Task: estimate the r2SCAN+rVV10 result for the ligand transfer F* + Si(CH3)4 → CH3* + SiF(CH3)3, which hands CH3 to a top Y atom (originally bonded to 3 O and 3 F) on fluorinated bixbyite Y2O3(111), with 3.1 F per nm² (1.94 nm² cell).
Answer: C-Y separation at the saddle point (bond formed in the reaction) 2.87 Å, Si-F separation at the saddle point (bond formed in the reaction) 1.72 Å, interatomic Si-C distance in the activated complex (bond cleaved by the reaction) 2.37 Å, interatomic F-Y distance in the activated complex (bond cleaved by the reaction) 4.75 Å and lower bound on ν‡, the imaginary frequency at the saddle point 117 1/cm